hexagonal TaSi2 (P6_222, No. 180), C40-type structure, fully relaxed shear deformation in the (0001)[-12-10] system / DFT (r2SCAN) / normal strain εn across the shear plane at γ = 20%: 2.2 % / normal strain εn across the shear plane at γ = 20.5%: 2.3 % / normal strain εn across the shear plane at γ = 21%: 2.4 % / normal strain εn across the shear plane at γ = 21.4%: 2.5 % / normal strain εn across the shear plane at γ = 21.9%: 2.4 % / normal strain εn across the shear plane at γ = 22.8%: 1.7 %
zinc-blende InP, carbon–vacancy complex (CP–VP), energetically preferred configuration in each charge state / DFT (r2SCAN) / minimum eigenvalue of the elastic dipole tensor P(q = +2), electron chemical potential at the VBM (positive for a defect that expands the host): 0.3 eV / second-largest principal value of the elastic dipole tensor Pij at q = +2 with the Fermi level at the valence band edge (positive sign for expansion): 0.5 eV / most positive principal value of the elastic dipole tensor for charge state +2, Fermi level pinned at the VBM (positive for an expansive defect): 2.9 eV